DFT results

Formula, Space group, System, Functional, Electron effective mass m* [m_0]
wurtzite BN, -, -, GGA-PBE, 0.41
AlB2N3, "I-4m2, No. 119", "(001) in-plane biaxial strain of +1.6%, no out-of-plane cell relaxation", GGA-PBEsol, 0.39
ScInAlN3, P3m1, -, PW91, 0.54
AlN3Sc2, "P3m1, No. 156", -, AM05, 1.53